a-InZnO (In:Zn = 1:2), In atom (bonded to 6 O; 2.79 Å from the defect) at interstitial H (charge +1; as a hydroxyl; nearest metals Zn at 2.4 Å, Zn at 2.6 Å, Zn at 2.6 Å, In at 2.7 Å and Zn at 2.8 Å) by r²SCAN (remark: such values missed their lab check, which had only other elements; a learned potential made the glass) → C_Q(¹¹⁵In) -304 MHz, asymmetry ηQ of the quadrupole coupling tensor 0.75